First-principles data

compound & symmetry & system & functional & remark & result \\
\hline
free pair of neutral gallium and strontium atoms & - & head-on impact, CM-frame energies, lowest electronic state obtained & scalar-relativistic ωB97M-V & not checked against measurements & minimum interatomic separation R_min in a collision at 1000 eV 0.610 Å; minimum interatomic separation R_min in a collision at 3000 eV 0.4258 Å \\
bare β-Si₃N₄ (0001) surface & - & surface N atom (bonded to 2 Si, and to C of the adsorbate; 0.2 Å below the adsorbate-free surface's top heavy atom) beside reacted acetic acid (split into C2H3O (on N and Si) and OH (on Si)), adsorbate coverage of 0.67 per nm² & HSE06 ΔSCF on r²SCAN+rVV10 geometries & its lab check passed, but had no case like this; the surface is metastable, as it has a lower form; other products may be lower & N 1s core-electron binding energy (CEBE) from the adsorbate-free substrate's vacuum level on a scale anchored to one measured line 404.87 eV; N 1s binding energy shift relative to the substrate peak 2.22 eV \\
platinum & Fm3̄m, no. 225 & pure shear stress on the (001) plane in the [110] direction & DFT (PBEsol) & sensitive to the electronic smearing; past the first instability in r2SCAN & τ_true at shear strain γ = 7% 4.34 GPa; τ_true at shear strain γ = 10.5% 5.45 GPa; τ_true at shear strain γ = 14% 6.01 GPa; τ_true at shear strain γ = 15.8% 6.14 GPa; τ_true at shear strain γ = 17.5% 6.12 GPa; τ_true at shear strain γ = 19.2% 5.98 GPa \\
self-trapped holes (peroxide, charge state +2) in amorphous In-Ga-O (In:Ga = 1:2) & - & in the few-Å vicinity of a VBM O atom, initially threefold coordinated by Ga (1.84, 1.88, 1.96 Å) & HSE06 hybrid DFT & a learned potential made the glass; not checked against measurements, and a related check on crystals missed; a single hole may be bound too weakly; one site in one model & effective correlation energy U_eff -0.80 eV \\
Si(100)-2×1:H, with a single H on every dimer atom & - & reaction Si-H* + AsH3 → Si-AsH2* + H2, 1.18 nm² supercell, gas pressure 10 Pa & transition-state theory on r²SCAN+rVV10 & this method missed its lab check on sticking probabilities; with estimated vibrations & log10 of the net turnover frequency in s⁻¹ at 150 °C, neglecting competing reactions -20.1; log10 of the net turnover frequency in s⁻¹ at 250 °C, neglecting competing reactions -16.0; log10 of the net turnover frequency in s⁻¹ at 350 °C, neglecting competing reactions -13.1; log10 of the net turnover frequency in s⁻¹ at 450 °C, neglecting competing reactions -11.0 \\
breaking of the Si–C bond in Si(CH₂SiH₃)F₂-CH₂SiH₃ (model cluster for SiC or SiCO) by aqueous HF & - & associative pathway, 3 additional explicit waters, etchant concentration 1 mol/L & LC-ωPBE-D3(BJ)/SMD//B3LYP-D4 & this method missed its lab check & activation free energy at 25 °C (largest rise from the reactants or any earlier minimum) 158.2 kJ/mol; common logarithm of the transition-state theory (TST) rate per bond per second in 1 molar etchant at 25 °C -14.9 \\
SnFI + I⁻ channel of DEA to gaseous SnFI₂ & - & - & B2GP-PLYP-D3(BJ)//ωB97X-D3(BJ) & not checked against measurements & thermodynamic threshold energy at 0 K -2.08 eV \\
Pca2_1 ZrO₂ with 12.5 cat.% Y clustered on adjacent cation sites and compensating V_O on 3.12% of O sites & - & Zr₂₈Y₄O₆₂ supercell, zero stress & DFT (PBEsol) & the polar phase is strongly distorted & a-axis lattice constant 5.242 Å; unit-cell parameter b 5.096 Å; c lattice parameter 5.125 Å \\
F on O's site in amorphous InGaZnO4 of low density (4.75 g/cm³) & - & at an O site originally bonded to Ga at 1.83 Å, In at 2.10 Å, In at 2.21 Å & DD-PBE0 & a learned potential made the glass; not checked against measurements; one site in one model; includes a lasting rearrangement of the glass & (+/-) defect level below the bottom of the conduction band 0.29 eV \\
gas-phase reaction Zr(N(CH3)2)4 + cyclo[CH2SiH2CH2SiH2] → Zr(CH2SiH2CH2SiH2N(CH3)2)(N(CH3)2)3 & - & second reactant: a molecular model of a carbosilane ring of two Si; surface modeled: a low-k organosilicate & transition-state theory with Eckart tunneling on PBE0-D3(BJ)//ωB97X-D3(BJ) & not checked against measurements; another of the model's groups binds in the highest saddle, which may lie too low & log₁₀ of the rate coefficient in cm³ molecule⁻¹ s⁻¹ at 100 °C in the high-pressure limit -21.5; log₁₀ of the rate coefficient in cm³ molecule⁻¹ s⁻¹ at 200 °C in the high-pressure limit -20.5; log₁₀ of the rate coefficient in cm³ molecule⁻¹ s⁻¹ at 300 °C in the high-pressure limit -19.8; log₁₀ of the rate coefficient in cm³ molecule⁻¹ s⁻¹ at 400 °C in the high-pressure limit -19.2 \\
VSi2 & P6222 & interstitial Si & RPBE + transition-state theory with r²SCAN vibrations & the same calculation in r2SCAN missed its lab check on diffusion in compounds & log10 D_defect (cm²/s) at 300 °C, in-plane (⊥ c) -8.2 \\
amorphous 5:1:3 indium-gallium-zinc oxide & - & O atom (bonded to 2 In and 1 Ga; 2.58 Å from the defect) at interstitial H (charge -1; as H on metal; nearest metals In at 1.8 Å, Ga at 2.0 Å, Ga at 2.6 Å, Zn at 2.8 Å and In at 3.4 Å) & LAK on r²SCAN geometries & such values missed their lab check; a learned potential made the glass; usually not the lowest form at this charge & C_Q(¹⁷O) 5.90 MHz \\